| crystal | case | method | remark | result |
|---|---|---|---|---|
| amorphous indium gallium oxide with an atomic In:Ga ratio of 1:5 | O atom (bonded to 1 In and 2 Ga; 2.56 Å from the defect) at an O vacancy (charge 0; the missing O was bonded to 2 In and 2 Ga; nearest metals Ga at 1.0 Å, Ga at 2.2 Å, In at 2.2 Å, In at 2.8 Å and Ga at 3.2 Å) | r2SCAN | such values missed their lab check; a learned potential made the glass | quadrupole coupling C_Q of ¹⁷O 5.50 MHz; field-gradient asymmetry η 0.47 |
| InGaZnO4 in the amorphous state | O atom (bonded to 1 In, 2 Ga and 1 Zn; to 1 In, 1 Ga and 2 Zn without the defect; 3.99 Å from the defect) at an O vacancy (charge +2; the missing O was bonded to 1 In and 2 Zn; nearest metals Zn at 2.0 Å, In at 2.2 Å, Zn at 2.4 Å, Ga at 2.7 Å and Ga at 2.7 Å) | HSE06 on r2SCAN geometries | such values missed their lab check; a learned potential made the glass | quadrupole coupling C_Q of ¹⁷O 2.09 MHz |
| amorphous indium gallium zinc oxide with an atomic ratio of In:Ga:Zn = 1:4:1 | O atom (bonded to 1 In, 1 Ga and 1 Zn; 3.28 Å from the defect) at interstitial H (charge -1; as a hydroxyl; nearest metals Ga at 2.3 Å, Zn at 2.6 Å, Ga at 2.6 Å, In at 2.8 Å and Zn at 2.9 Å) | HSE06 on r2SCAN geometries | such values missed their lab check; a learned potential made the glass; metals trap two of the electrons, and in HSE06 such forms are almost never as stable as charge +1; includes a lasting rearrangement of the glass | quadrupole coupling C_Q of ¹⁷O 5.73 MHz |
| amorphous indium gallium zinc oxide with an atomic ratio of In:Ga:Zn = 2:1:2 | O atom (bonded to 1 In, 1 Ga and 2 Zn at 1.84 to 2.39 Å), undefected host, quenched structure no. 6 | r2SCAN | such values missed their lab check; a learned potential made the glass | quadrupole coupling C_Q of ¹⁷O 4.28 MHz; field-gradient asymmetry η 0.57 |
| amorphous indium gallium oxide with an atomic In:Ga ratio of 2:1 | O atom (bonded to 1 In and 2 Ga; 2.73 Å from the defect) at an O vacancy holding two H (charge +2; as one H on metal and a hydroxyl; the missing O was bonded to 1 In and 2 Ga; nearest metals Ga at 1.8 Å, Ga at 2.0 Å, In at 2.6 Å, In at 3.3 Å and In at 3.3 Å) | r2SCAN | such values missed their lab check; a learned potential made the glass; includes a lasting rearrangement of the glass | quadrupole coupling C_Q of ¹⁷O 5.39 MHz; field-gradient asymmetry η 0.38 |
| amorphous Ga-Zn oxide (Ga:Zn = 5:1) | O atom (bonded to 2 Ga and 1 Zn; 2.35 Å from the defect) at interstitial H (charge -1; as H on metal; nearest metals Ga at 1.6 Å, Ga at 2.6 Å, Ga at 2.7 Å, Ga at 2.8 Å and Zn at 2.9 Å) | r2SCAN | such values missed their lab check; a learned potential made the glass; usually not the lowest form at this charge | quadrupole coupling C_Q of ¹⁷O 5.05 MHz; field-gradient asymmetry η 0.70 |
| amorphous indium gallium zinc oxide with an atomic ratio of In:Ga:Zn = 2:3:1 | O atom (bonded to 3 In at 2.02 to 2.18 Å), undefected host, quenched structure no. 4 | HSE06 on r2SCAN geometries | such values missed their lab check; a learned potential made the glass | quadrupole coupling C_Q of ¹⁷O 6.19 MHz |
| amorphous indium gallium oxide with an atomic In:Ga ratio of 1:1 | O atom (bonded to 2 In and 1 Ga at 1.87 to 2.12 Å), undefected host, quenched structure no. 8 | HSE06 on r2SCAN geometries | such values missed their lab check; a learned potential made the glass | quadrupole coupling C_Q of ¹⁷O 6.50 MHz |
| amorphous indium gallium oxide with an atomic In:Ga ratio of 1:2 | O atom (bonded to 1 In and 2 Ga at 1.97 to 2.12 Å), undefected host, quenched structure no. 4 | HSE06 on r2SCAN geometries | such values missed their lab check; a learned potential made the glass | quadrupole coupling C_Q of ¹⁷O 5.19 MHz |
| amorphous indium zinc oxide with an atomic In:Zn ratio of 2:1 | O atom (bonded to 2 In and 1 Zn at 1.86 to 2.10 Å), undefected host, quenched structure no. 6 | HSE06 on r2SCAN geometries | such values missed their lab check; a learned potential made the glass | quadrupole coupling C_Q of ¹⁷O 4.90 MHz |
| amorphous indium gallium zinc oxide with an atomic ratio of In:Ga:Zn = 2:1:3 | O atom (bonded to 2 In and 1 Ga; to 3 In and 1 Ga without the defect; 3.93 Å from the defect) at an O vacancy holding one H (charge -1; as H on metal; the missing O was bonded to 2 In, 1 Ga and 1 Zn; nearest metals In at 2.0 Å, In at 2.2 Å, Zn at 2.5 Å, Ga at 3.0 Å and Zn at 3.1 Å) | r2SCAN | such values missed their lab check; a learned potential made the glass; metals trap two of the electrons, and in HSE06 such forms are almost never as stable as charge +1 | quadrupole coupling C_Q of ¹⁷O 4.03 MHz; field-gradient asymmetry η 0.45 |
| amorphous gallium zinc oxide with an atomic Ga:Zn ratio of 2:1 | O atom (bonded to 3 Ga; 3.24 Å from the defect) at interstitial H (charge -1; as a hydroxyl; nearest metals Ga at 2.5 Å, Ga at 2.7 Å, Ga at 3.1 Å, Ga at 3.3 Å and Ga at 3.3 Å) | LAK on r2SCAN geometries | such values missed their lab check; a learned potential made the glass; metals trap two of the electrons; includes a lasting rearrangement of the glass | quadrupole coupling C_Q of ¹⁷O 5.48 MHz |
| amorphous In-Zn oxide (In:Zn = 1:2) | O atom (bonded to 3 In and 1 Zn at 1.99 to 2.47 Å), defect-free, quenched sample 3 | HSE06 on r2SCAN geometries | such values missed their lab check; a learned potential made the glass | quadrupole coupling C_Q of ¹⁷O 1.10 MHz |
| Ga2O3 in the amorphous state | O atom (bonded to 3 Ga; 3.73 Å from the defect) at interstitial H (charge -1; as H on metal; nearest metals Ga at 1.6 Å, Ga at 2.8 Å, Ga at 2.9 Å, Ga at 3.0 Å and Ga at 3.2 Å) | LAK on r2SCAN geometries | such values missed their lab check; a learned potential made the glass; usually not the lowest form at this charge | quadrupole coupling C_Q of ¹⁷O 3.64 MHz |
| amorphous gallium zinc oxide with an atomic Ga:Zn ratio of 1:1 | O atom (bonded to 2 Ga and 1 Zn; 3.11 Å from the defect) at interstitial H (charge -1; as a hydroxyl; nearest metals Ga at 2.3 Å, Zn at 2.4 Å, Zn at 2.6 Å, Zn at 2.7 Å and Zn at 2.9 Å) | HSE06 on r2SCAN geometries | such values missed their lab check; a learned potential made the glass; metals trap two of the electrons | quadrupole coupling C_Q of ¹⁷O 5.13 MHz |
| amorphous indium gallium zinc oxide with an atomic ratio of In:Ga:Zn = 10:1:1 | O atom (bonded to 3 In; 3.95 Å from the defect) at interstitial H (charge -1; as a hydroxyl; nearest metals Ga at 2.7 Å, Zn at 2.7 Å, In at 2.8 Å, In at 3.0 Å and In at 3.2 Å) | HSE06 on r2SCAN geometries | such values missed their lab check; a learned potential made the glass; it may ionize in a larger cell; metals trap two of the electrons, and in HSE06 such forms are almost never as stable as charge +1; includes a lasting rearrangement of the glass | quadrupole coupling C_Q of ¹⁷O 4.99 MHz |
| amorphous In-Ga-Zn oxide (In:Ga:Zn = 3:2:1) | O atom (bonded to 3 In and 1 Ga at 1.91 to 2.45 Å), defect-free, quenched sample 7 | r2SCAN | such values missed their lab check; a learned potential made the glass; the sign means little, as η is near 1 | quadrupole coupling C_Q of ¹⁷O -4.02 MHz; field-gradient asymmetry η 0.95 |
| amorphous indium zinc oxide with an atomic In:Zn ratio of 5:1 | O atom (bonded to 4 In; 2.78 Å from the defect) at an O vacancy (charge 0; the missing O was bonded to 3 In; nearest metals In at 1.6 Å, In at 1.9 Å, In at 2.1 Å, In at 3.6 Å and In at 3.6 Å) | HSE06 on r2SCAN geometries | such values missed their lab check; a learned potential made the glass; the sign means little, as η is near 1 | quadrupole coupling C_Q of ¹⁷O 2.54 MHz |
| amorphous indium gallium zinc oxide with an atomic ratio of In:Ga:Zn = 2:1:1 | O atom (bonded to 3 In and 1 Zn; 4.00 Å from the defect) at an O vacancy (charge 0; the missing O was bonded to 1 In and 2 Ga; nearest metals In at 1.6 Å, Ga at 1.7 Å, Ga at 2.2 Å, Zn at 3.4 Å and Zn at 3.5 Å) | r2SCAN | such values missed their lab check; a learned potential made the glass | quadrupole coupling C_Q of ¹⁷O -2.61 MHz; field-gradient asymmetry η 0.72 |
| amorphous indium gallium zinc oxide with an atomic ratio of In:Ga:Zn = 1:3:2 | O atom (bonded to 1 In, 2 Ga and 1 Zn; 3.05 Å from the defect) at an O vacancy (charge 0; the missing O was bonded to 1 In and 2 Zn; nearest metals Zn at 1.8 Å, In at 1.8 Å, Zn at 1.8 Å, In at 3.4 Å and In at 3.4 Å) | r2SCAN | such values missed their lab check; a learned potential made the glass | quadrupole coupling C_Q of ¹⁷O -1.02 MHz; field-gradient asymmetry η 0.46 |
| amorphous indium zinc oxide with an atomic In:Zn ratio of 1:5 | O atom (bonded to 1 In and 3 Zn; 3.60 Å from the defect) at interstitial H (charge +1; as a hydroxyl; nearest metals Zn at 2.2 Å, Zn at 2.4 Å, Zn at 2.4 Å, Zn at 2.7 Å and In at 2.7 Å) | r2SCAN | such values missed their lab check; a learned potential made the glass; includes a lasting rearrangement of the glass; the sign means little, as η is near 1 | quadrupole coupling C_Q of ¹⁷O 2.34 MHz; field-gradient asymmetry η 0.93 |